Calculated properties

| crystal | space group | system | functional | remark | surface formation energy [J/m^2] | expt. |
|---|---|---|---|---|---|---|
| TaRuNiAl | P4mm | (110) surface, 6.3 Å film | DFT-PBEsol | - | 2.17 | - |
| SrPtAs | P63/mmc | (11-20) surface, 6.3 Å film | RPBE | doubtful: it includes the strain energy of another functional's geometry | 0.86 | - |
| antifluorite disodium telluride (1 1 0) surface | - | 12.9 Å thick | DFT-PBE | - | 0.27 | - |
| hexagonal CaGa2 (11-20) surface | No. 194 | 6.8 Å thick | DFT-r2SCAN | doubtful: it includes the strain energy of another functional's geometry | 0.99 | - |
| monoclinic TiWNi4 (1 0 0) surface | No. 12 | 3.9 Å thick | WC | doubtful: it includes the strain energy of another functional's geometry | 3.26 | - |
| tetragonal MoB (molybdenum monoboride) | No. 141 | (1 1 0) slab, 5.5 Å thick | DFT-PBEsol | - | 3.15 | - |
| orthorhombic ZrWSi (0 1 0) surface | No. 46 | 12.5 Å thick | WC | doubtful: it includes the strain energy of another functional's geometry | 2.90 | - |
| rhombohedral RhCo (10-11) surface | No. 166 | 9.0 Å thick | PET-OMat-S (machine-learned potential) | - | 2.10 | - |
| orthorhombic CrWB2 (0 1 0) surface | No. 38 | 4.5 Å thick | DFT (LDA) | doubtful | 4.46 | - |
| tetragonal ordered Sn0.5Si0.5O2 (1 0 0) surface | No. 113 | 6.8 Å thick | DFT-r2SCAN | - | 1.12 | - |
| orthorhombic PtNiGeSi (1 1 0) surface | No. 25 | 4.7 Å thick | DFT-PBEsol | - | 0.82 | - |
| Ta2AsP | Imm2 | (100) surface, 5.0 Å film | DFT-PBEsol | - | 2.74 | - |
| Ru2Pt | Immm | (010) surface, 7.6 Å film | LDA+SOC | doubtful: it includes the strain energy of another functional's geometry | 3.40 | - |
| baddeleyite (zirconium(IV) oxide) | - | (0 0 1) slab, 8.0 Å thick | DFT-r2SCAN | doubtful: the cells may differ in a second way, such as a distortion that only some of them made, so their differences needn't come from the stated change | 1.49 | ZrO2 (monoclinic, P21/c): mean surface energy 2.9 J/m² (surface enthalpy, hydrated surface, averaged over facets, calorimetry on nanoparticles) |
| PbSnTe2 | P4/mmm | (110) surface, 6.4 Å film | DFT (LDA) | doubtful: it includes the strain energy of another functional's geometry | 0.22 | - |
| theta-aluminum(III) oxide (1 0 0) surface | - | 11.5 Å thick | DFT-PBEsol | - | 0.75 | Al2O3 (phase not stated): mean surface energy 0.905 J/m² (face) |
| monoclinic Co3Ni2Si10 (0 0 1) surface | No. 12 | 8.0 Å thick | DFT-r2SCAN | doubtful: it includes the strain energy of another functional's geometry | 2.01 | - |
| zinc-blende aluminium nitride (1 1 0) surface | - | 9.3 Å thick | PET-OMat-S (machine-learned potential) | - | 2.28 | - |
| monoclinic WMoGe2Si2 (1 1 0) surface | No. 12 | 9.0 Å thick | PET-OMat-S (machine-learned potential) | - | 1.71 | - |
| monoclinic AgP2 (silver diphosphide) | No. 14 | (0 0 1) slab, 18.1 Å thick | PET-OMat-S (machine-learned potential) | - | 0.85 | - |
| zinc-blende gallium monophosphide (1 1 0) surface | No. 216 | 3.8 Å thick | PBE+D4 | doubtful: it includes the strain energy of another functional's geometry | 0.90 | surface energy 0.94 J/m² ((110) face, fracture energy, fracture experiments) |
| cubic Pd2LiBi (1 1 0) surface | No. 225 | 4.6 Å thick | DFT-PBEsol | - | 0.67 | - |
| monoclinic NaCr2S4 (1 1 0) surface | No. 10 | 6.0 Å thick | DFT-PBE | - | 0.40 | - |
| hexagonal ScHfSi (11-20) surface | No. 194 | 9.3 Å thick | PET-OMAD-S (machine-learned potential) | - | 1.40 | - |